the H atom occupying a grain-boundary interstice in hcp Ru, asymmetric 70° boundary, (10 -6 -4 1)/(8 -6 -2 -9) (number 80 of 112 candidate sites, most stable first, ranked by a machine-learned force field, solute areal density 0.99 nm⁻²) was studied in RPBE (remark: not checked against measurements), where its solute energy relative to that at its most favourable site in bulk Ru (negative values indicate a segregation tendency) equals 0.32 eV.